- K2Pt3HfS6 (R-3m, rhombohedral), (0001) facet: r2SCAN+rVV10 ionization potential (IP) 3.17 eV
- Na2MgSiS4 (C2/c, monoclinic), (001) facet: r2SCAN+rVV10 ionization potential (IP) 5.91 eV
- BP (boron monophosphide) (P6_3mc, hexagonal), (11-20) facet: r2SCAN+rVV10 ionization potential (IP) 5.65 eV
- BaCdTi2O6 (Fm-3m), (211) surface: r2SCAN ionization potential (IP) 6.30 eV
- LiCu2TaS4 (P-42m, tetragonal), (001) facet: r2SCAN ionization potential (IP) 3.89 eV
- Ag3TaTe4 (P-43m, cubic), (100) facet: r2SCAN+rVV10 ionization potential (IP) 4.45 eV
- MgSi5P2 (P-4m2, tetragonal), (110) facet: r2SCAN+rVV10 ionization potential (IP) 4.92 eV
- HfW2O8 (hafnium tungstate) (C2/m, monoclinic), (001) facet: r2SCAN ionization potential (IP) 9.43 eV
- Si3C2S2 (P-4m2, tetragonal), (001) facet: r2SCAN+rVV10 ionization potential (IP) 5.22 eV
- PdPt4S5 (P42/mmc), (105) surface: r2SCAN ionization potential (IP) 5.60 eV
- B3 beryllium monosulfide, (110) facet: r2SCAN+rVV10 ionization potential (IP) 6.74 eV
- WOF4 (tungsten(VI) oxytetrafluoride) (I4, tetragonal), (110) facet: r2SCAN+rVV10 ionization potential (IP) 10.39 eV